{"compound": "Sr6Si2SO", "space_group": "C2/m, No. 12", "method": "DFT (LDA)", "remark": "doubtful: it includes the strain energy of another functional's geometry", "Sr3SiO–Sr3SiS mixing energy (Imma endmembers as reference) [meV per atom]": 26.13}